Formula & Symmetry & Method & Remark & Excess enthalpy over a mechanical mixture of Amm2 Zr$_2$Ru$_3$NiSi$_3$ and Amm2 Zr$_2$Ru$_3$NiGe$_3$ [meV atom⁻¹] \\
\hline
Zr$_2$Ru$_3$NiSiGe$_2$ & No. 6 & PET-OMat-S (machine-learned potential) & doubtful: the cell and its end members may not have kept one structure & 6.649 \\